Calculated properties

At the r2SCAN with HSE06 band edges level, a vacancy on the Cd sublattice (V_{Cd}) in Cd3BeS4 (space group I-42m, #121) (2a (0, 0, 0), allowed μi giving the lowest defect ΔHf) shows a formation energy with the Fermi level at midgap of 1.77 eV.
According to PBE0, a W–vacancy defect pair (W_{Hf}–V_{Zr}) in ordered Hf0.5Zr0.5O2 (space group Pc, #7) (ordered alloy phase) (remark: a level of W_Hf–v_Zr may be missing) has an ε(0/2−) − Ev of 2.02 eV, an ε(2−/3−) − Ev of 4.08 eV and an ε(3−/4−) − Ev of 4.78 eV.
At the r2SCAN+rVV10 with HSE06 band edges level, Fe on Mo's site in 3R-MoTe2 (space group R3m) shows an ε(−/2−) − Ev of 1.18 eV and an Ec − ε(−/2−) of 0.07 eV.
At the r2SCAN with HSE06 band edges level, Ag on Sr's site in SrAgP (space group P63/mmc) (in the growth that favours it most) (remark: further charges may be stable) shows a formation energy with the Fermi level at midgap of 0.68 eV.
At the r2SCAN with HSE06 band edges level, N replacing Se (N_{Se}) in wurtz-kesterite Li2ZnSnSe4 (site at 0.12 0.18 0.5, multiplicity 2, Wyckoff letter a) (remark: further charges may be stable) shows an ε(0/−) − Ev of 0.88 eV and an Ec − ε(0/−) of 1.69 eV.
At the r²SCAN level, a S–O defect pair (S_{Si}–O_{i}) in c-Si shows an ε(2+/+) − Ev of 0.20 eV and an ε(+/0) − Ev of 0.63 eV.
According to r2SCAN with HSE06 band edges, S on Ga's site in CaGa2S4 (space group Fddd) (site 32h at 0.12 0.26 0.75) has a number of unpaired spins in charge state +2 of 1, a number of unpaired spins in charge state +1 of 0.00, a number of unpaired spins in charge state 0 of 1, a number of unpaired spins in charge state -1 of 0.00, a number of unpaired spins in charge state -2 of 1 and a number of unpaired spins in charge state -3 of 0.00.
At the r²SCAN level, a substitutionally disordered alloy of ZrIr0.25Mn0.75Ge (space group Pnma, #62) shows a volume per atom of 17 Å³ per atom.
According to r²SCAN, a self-trapped hole in ZrGe2O6 (space group C2/c) has a polaron binding energy of 0.86 eV, a level position above the VBM of 2.84 eV, a strain energy of the distorted lattice of 1.95 eV and a migration barrier of 0.32 eV.
According to DD-RSH-CAM, a dysprosium substitutional on silver in tetragonal BaAgTeF (space group No. 129) (remark: 4f levels left out) has an ε(−/2−) − Ev of 2.96 eV and an Ec − ε(−/2−) of 0.14 eV.
At the HSE06 level, an O–Si defect pair (O_{N}–Si_{Ga}) in wurtzite GaN (space group P63mc, #186) shows a metastable ε(+/0) − Ev of 3.04 eV and a metastable Ec − ε(+/0) of 0.15 eV.
At the r2SCAN with HSE06 band edges level, Fe replacing Si (Fe_{Si}) in orthorhombic BaSi2O5 (remark: further charges may be stable) shows an ε(+/0) − Ev of 1.15 eV, an Ec − ε(+/0) of 5.46 eV, an ε(0/−) − Ev of 2.36 eV, an Ec − ε(0/−) of 4.25 eV, an ε(−/2−) − Ev of 5.69 eV and an Ec − ε(−/2−) of 0.91 eV.